α-cristobalite SiO$_2$(101) slab bearing 4.9 single silanols (≡Si-OH) per square nanometer of surface, band of the Si-O stretch of O bonded to Ru and Si (one mode per cell) at the reacting site after the step O-H* + Ru(EtCp)(dmpd) → O-Ru(EtCp)* + Hdmpd (dmpd = 2,4-dimethylpentadienyl), cell covering 1.6 square nanometres by r2SCAN+rVV10 (remark: not checked against measurements; the product may have lower forms) → infrared intensity (per cell, field normal to the surface) 200 km/mol
(0001)-oriented β-Si$_3$N$_4$ with 6.0 NH$_2$ and 6.0 NH surface species per nm², band of the N-H stretch of hydrogen-bonded NH2 bonded to two Si (the higher in wavenumber of 2 such; one mode per cell) at the reacting site before the step N-MoCl4* + NH3 → N-MoCl3(NH2)* + HCl (earlier: MoCl5 binds at N-H and loses Cl as HCl; one surface proton had also moved), cell covering 1.5 square nanometres by r2SCAN+rVV10 (remark: not checked against measurements) → infrared intensity (per cell, field normal to the surface) 93 km/mol
H-passivated Si(001)-2×1, band of the antisymmetric B-H stretch of BH2 bonded to Ge and Si (one mode per cell) at the reacting site after the step BH3(g) + H* → BH2* + H2(g) (at a surface Ge atom next to Si), cell covering 2.4 square nanometres by rev-vdW-DF2 (remark: not checked against measurements; the product may have lower forms) → infrared intensity (per cell, field normal to the surface) 6.0 km/mol
bare AlN(10-10), band of the symmetric C-H stretch of CH3 bonded to Si (2 modes per cell) at the reacting site after the step SiMe3(NMe2) → SiMe3* + NMe2*, 0.9 nm² cell by DFT (PBEsol) (remark: not checked against measurements; the product may have lower forms; rough, from few k-points) → infrared intensity (per cell, summed over both in-plane directions) 32 km/mol
clean alpha-Al$_2$O$_3$ (0001), band of the rock of CH3 bonded to N (mixed with the antisymmetric deformation of CH3 bonded to N; the highest in wavenumber of 3 such; one mode per cell) at the reacting site after the step SiMe3(NMe2) → SiMe3* + NMe2*, cell covering 1.4 square nanometres by DFT (PBEsol) (remark: not checked against measurements; the product may have lower forms; rough, from few k-points) → infrared intensity (per cell, summed over both in-plane directions) 12 km/mol
clean Si0.75Ge0.25(001)-2×1, band of the antisymmetric Si-H stretch of SiH2 bonded to Si (one mode per cell) at the reacting site after the step Si2H6(g) → Si2H5* + H* (at the two atoms of one dimer (bare Si and bare Si)), cell covering 2.4 square nanometres by DFT (PBEsol) (remark: not checked against measurements; the product may have lower forms) → infrared intensity (per cell, field normal to the surface) 16 km/mol
hydroxylated monoclinic HfO2(001), with 7.6 bridging OH per nm², band of the antisymmetric Si-C stretch of CH3 bonded to Si (mixed with the rock of CH3 bonded to Si; one mode per cell) at the reacting site after the step O-H* + SiMe3(NMe2) → O-SiMe3* + HNMe2, 1.1 nm² cell by DFT (PBEsol) (remark: not checked against measurements; the product may have lower forms; rough, from few k-points) → infrared intensity (per cell, summed over both in-plane directions) 1.9 km/mol
4H-SiC(0001) surface with each topmost Si atom terminated by one H, band of the Hf-Cl stretch of Cl bonded to Hf (mixed with the motion of the slab's own bonds; 2 modes per cell) at the reacting site after the step Si-H* + HfCl4 → Si-HfCl3* + HCl, cell covering 1.0 square nanometres by DFT (PBEsol) (remark: not checked against measurements; the product may have lower forms; less sure, as it couples to atoms that were held; rough, from few k-points) → infrared intensity (per cell, summed over both in-plane directions) 130 km/mol
H-terminated Si$_{0.5}$Ge$_{0.5}$(100)-(2×1) (one H per dimer atom), band of the antisymmetric C-H stretch of CH3 bonded to Si (6 modes per cell) at the reacting site after the step Si-H* + SiMe3(NMe2) → Si-SiMe3* + HNMe2, cell covering 1.2 square nanometres by DFT (PBEsol) (remark: not checked against measurements; one random arrangement of the alloy; the product may have lower forms) → infrared intensity (per cell, field normal to the surface) 7.9 km/mol
H-covered Ge(001)-2×1, band of the symmetric Ge-H stretch of GeH2 bonded to two Ge (2 modes per cell) at the reacting site before the step H* + H* → H2(g) (with both atoms from the first of two neighbouring top atoms that aren't dimerised (GeH-H and GeH-H); each site atom also has an outer H), 2.6 nm² cell by rev-vdW-DF2 (remark: not checked against measurements) → infrared intensity (per cell, field normal to the surface) 27 km/mol